vdW-DF predicts that GaAl₃O₄ (C2) has a directional harmonic mean hole mass ⟨1/mh*⟩⁻¹ of 1.159 m_0.
r2SCAN+D3(BJ) gives CI₂Se₄ (Pna2₁) (under an applied pressure of 6 GPa) a directional harmonic mean hole mass ⟨1/mh*⟩⁻¹ of 1.390 m_0.
rVV10 gives Zr5SSe9 (P3m1) (remark: doubtful: the gap is so narrow that the bands may be inverted) a directional harmonic mean hole mass ⟨1/mh*⟩⁻¹ of 0.473 m_0.
r2SCAN+D3(BJ) gives O1-nickel(IV) oxide (uniaxial strain ∥ [11̄00]: +1.6%, transverse dimensions constant) (remark: doubtful) a directional harmonic mean hole mass ⟨1/mh*⟩⁻¹ of 3.249 m_0.
r²SCAN gives TaLiSe₃ (Pnma) (remark: doubtful: the gap is so narrow that the bands may be inverted) a directional harmonic mean hole mass ⟨1/mh*⟩⁻¹ of 0.716 m_0.
mBJ predicts that YSiO (R-3m) has a directional harmonic mean hole mass ⟨1/mh*⟩⁻¹ of 1.196 m_0 and a median optical transition energy of 4.521 eV.
r2SCAN+D3(BJ) predicts that WMo2S3Se3 (Cm) has a directional harmonic mean hole mass ⟨1/mh*⟩⁻¹ of 0.788 m_0.
mTASK gives C22H12S2 (P1) a directional harmonic mean hole mass ⟨1/mh*⟩⁻¹ of 2.352 m_0.
r²SCAN predicts that ilmenite-type nickel titanium oxide (under an applied pressure of 8 GPa) has a directional harmonic mean hole mass ⟨1/mh*⟩⁻¹ of 1.544 m_0 and a highest spin moment of any atom of 1.628 μ_B. As measured, NiTiO3 (R-3) at ambient pressure has an ordered moment of 2.3 μB (for Ni, neutron diffraction).
r2SCAN+rVV10 gives TiAg₂Br₆ (R3̄) (remark: doubtful) a directional harmonic mean hole mass ⟨1/mh*⟩⁻¹ of 1.876 m_0.
LDA (VWN) gives IrMnZrGe (F4̄3m) (remark: doubtful: the gap is so narrow that the bands may be inverted) a directional harmonic mean hole mass ⟨1/mh*⟩⁻¹ of 0.213 m_0.
r2SCAN+D4 predicts that C6Cl2N2S4 (P21/c) (+2.4% biaxial strain in the (001) plane, other dimensions held) (remark: doubtful) has a directional harmonic mean hole mass ⟨1/mh*⟩⁻¹ of 3.653 m_0.